Calculated properties

| Crystal | Space group | System | Functional | Remark | Result |
|---|---|---|---|---|---|
| KCu2TaSe4 | Pm | point defect Ar_i^0, 32-atom supercell, referenced to the pure elements | DFT (PBEsol) | - | E_form 1.07 eV |
| PdNF | P-1 | point defect S_F, on 1 of 12 sublattice sites | DFT (PBEsol) | - | mean density of states in a window of roughly ±0.4 eV centred on EF 0.282 states/eV per atom |
| RaWF6(11-20) | R-3m | d_slab = 7.6 Å | DFT (PBEsol) | - | vacuum work function 3.54 eV |
| WMoRuNi | Pmm2 | point defect Ti_Mo, on 1 of 8 sublattice sites | hybrid DFT (HSE06) | - | mean density of states in a window of roughly ±0.4 eV centred on EF 0.615 states/eV per atom |
| Ba5SnS6 | C2/m | point defect Ar_i^0, supercell size: 36 atoms | hybrid DFT (HSE06) | - | calculated maximum bandgap in the neighbourhood of the Fermi energy 2.476 eV; calculated energy gap between occupied and unoccupied states 2.476 eV |
| Fe6Co | - | (11-20) film, thickness ≈ 10 Å, indexed as {321} in the underlying cubic cell, Al substituted for the outermost Fe | HSE12s | - | mean density of states in a window of roughly ±0.2 eV centred on EF 0.350 states/eV per atom; DOS spin polarization near EF -35.22 %; maximum site-projected spin moment 3.242 μ_B |
| Cu3V2O8 | P21/c | S substituting for O (site 1 of 4), 1 in 16 | DFT (r2SCAN) | not the ground state | unit cell dimension a 6.278 Å; length of lattice vector b 8.206 Å; cell length c 6.467 Å; mean dopant–neighbour distance over the 3 closest atoms 2.197 Å; ΔV_atom/V_atom 4.695 % |
| ScFe4Ga | F-43m | - | PBEsol+DMFT | - | highest long-lived on-site d-electron moment in the paramagnetic (PM) phase 1.426 μ_B; maximum short-time (τ = 0) d-shell moment 2.197 μ_B |
| Sn2TiO4 | P42/mbc | point defect Sc_Sn, on 1 of 8 sublattice sites | vdW-DF-C09 | doubtful | net magnetic moment of the simulation cell (spin only) 0.270 μ_B; maximum site-projected spin moment 0.100 μ_B |
| CrRuIrGa(110) | F-43m | d_slab = 8.4 Å | DFT (PBEsol) | not the ground state | magnetic moment 0.47 μB/atom |
| TiNbSb | I4mm | (100) surface, 3.5 Å film | DFT (PBEsol) | - | vacuum work function 3.79 eV |
| Pd8SnPb3 | Pm | - | DFT (r2SCAN) | - | mean density of states in a window of roughly ±0.4 eV centred on EF 0.386 states/eV per atom |